When monoclinic ZrPt2Se5Te (Cm) is calculated with rVV10 (remark: without LO-TO splitting), the maximum zone-center phonon frequency (no LO-TO splitting) is 248 cm⁻¹.
When cubic NaBaSrO6I (F-43m) is calculated with WC, the volume is 14.1 Å3/atom.
We ran r²SCAN on a neutral Ca antisite on the Ba site in orthorhombic BaCa2Au2 (Cmc2_1) (30 atoms per supercell) and found that its density of electronic states g(E) within roughly 0.4 eV on either side of the Fermi level is 0.645 states/eV per atom.
When cubic Cs2ScAgF6 (Fm-3m) is calculated with PBEsol, the density is 4.989 g/cm^3, the nearest-neighbor distance averaged over all atoms is 2.291 Å, the a-axis lattice constant is 8.918 Å and the mean Cs–neighbor distance (12 nearest neighbors) is 3.160 Å.